Simulation summary

Q: What does optB88-vdW//rev-vdW-DF2 give for the reaction RhCp(CO)2* + O* → Rh(CO)2* + cyclo[CH(O)CHCHCHCH]* on Rh(100) (remark: the same calculation in rev-vdW-DF2 missed its lab check; an adsorbate's ring lies on the surface, and has nearly left its metal; the path's real top is probably higher; only an estimate, as no saddle converged)?
A: The activation barrier from the separately adsorbed reactants is 1.13 eV.

Q: What does rev-vdW-DF2 give for the reaction Ir(C2H4)2(acac)* + O* → Ir(CH3C(O)CC(CH3)O)(C2H4)2* + OH* on Ir(211) precovered with 7.7 O per nm² (1.82 nm² cell, acac: acetylacetonate) (remark: this method missed its lab check on clean surfaces' barriers; the barrier may be too high, as the path starts above the reactants' lowest state)?
A: The activation barrier from the separately adsorbed reactants is 2.49 eV.